cubic perovskite BaO3Ti, at a pressure of 1.5 GPa
functional: PBEsol
remark: doubtful
mh* (harmonic average over directions): 1.094 m₀

tetragonal Al2O6SrTi in P4/mmm
functional: SCAN
mh* (harmonic average over directions): 0.655 m₀

rhombohedral Al2B2GaN5 in R3m
functional: r2SCAN
mh* (harmonic average over directions): 0.654 m₀

MgInAlO4 in R3m, -1% uniaxial strain along [1-100]
functional: r2SCAN
remark: doubtful
mh* (harmonic average over directions): 2.615 m₀

rhombohedral ordered InGa0.5Al0.5O3 in R3, ε = +2% along [0001], all other strain components zero
functional: mBJ
mh* (harmonic average over directions): 2.056 m₀

PbSiS4 in I-4, at 3 GPa
functional: GLLB-SC
remark: doubtful
mh* (harmonic average over directions): 0.360 m₀

K2Sn2Se5 in C2/c
functional: mBJ
mh* (harmonic average over directions): 1.007 m₀

monoclinic CdMnSSe in Cm
functional: PBE
mh* (harmonic average over directions): 0.211 m₀
maximum local spin moment: 4.203 μB

tetragonal ordered GaP0.4As0.6 in I-4m2, [100] axis strained uniaxially by -0.5%
functional: PBE
mh* (harmonic average over directions): 0.112 m₀
strain energy Es: 0.246 meV atom⁻¹
uniaxial tensile stress (negative in compression): -0.581 GPa

4H-SiC in P63mc
functional: PBE
mh* (harmonic average over directions): 0.622 m₀
experiment: hole mass = 1 m_e (4H, 300 K)

orthorhombic In2N5Sc2Y in Imm2, [100] axis strained uniaxially by -0.5%
functional: PBE
mh* (harmonic average over directions): 0.397 m₀
strain energy Es: 0.326 meV atom⁻¹
uniaxial tensile stress (negative in compression): -1.502 GPa

Sr2LaRuO6 in R-3
functional: PBE
mh* (harmonic average over directions): 3.701 m₀
maximum local spin moment: 1.563 μB

cubic I3LiPb in Pm-3m
functional: LDA
mh* (harmonic average over directions): 0.088 m₀
GH: 6.67 GPa
polycrystalline Young's modulus (Hill): 18.02 GPa
C11: 51.37 GPa
C12: 4.58 GPa

trigonal BiCuFN in P3m1
functional: r2SCAN
mh* (harmonic average over directions): 2.502 m₀

cubic perovskite HfO3Sr
functional: LAK
remark: doubtful
mh* (harmonic average over directions): 1.280 m₀

monoclinic CCu4O6Si in C2
functional: WC
remark: doubtful
mh* (harmonic average over directions): 3.602 m₀

orthorhombic In2Se4Zn in Aem2
functional: SCAN
remark: doubtful
mh* (harmonic average over directions): 0.300 m₀

cubic NbSe4Tl3 in I-43m, at the lattice parameters of Tl3VSe4
functional: WC
mh* (harmonic average over directions): 0.660 m₀

Al2AsSb in P3m1
functional: PBEsol
mh* (harmonic average over directions): 0.229 m₀
GH: 33.11 GPa
polycrystalline Young's modulus (Hill): 84.10 GPa
C11: 110.2 GPa
C12: 38.07 GPa

rhombohedral B2BaO7Sc2 in R32
functional: PBE
remark: doubtful
mh* (harmonic average over directions): 2.697 m₀

rhombohedral C7Si6Sn in R3m, under biaxial strain of +2% in the (0001) plane
functional: PBEsol
mh* (harmonic average over directions): 0.626 m₀
strain energy Es: 13.86 meV atom⁻¹
average in-plane stress (tensile positive): 9.704 GPa

monoclinic Al2GaN4Y in C2/m, [100] axis strained uniaxially by -0.5%
functional: PBEsol
mh* (harmonic average over directions): 0.440 m₀
strain energy Es: 0.344 meV atom⁻¹
uniaxial tensile stress (negative in compression): -2.039 GPa

tetragonal Al3AsP2 in I-4m2
functional: WC
mh* (harmonic average over directions): 0.305 m₀
GH: 43.53 GPa
polycrystalline Young's modulus (Hill): 111.0 GPa
C11: 149.2 GPa
C12: 35.34 GPa

orthorhombic Cd3Mg4O7 in Imm2
functional: r2SCAN
mh* (harmonic average over directions): 1.502 m₀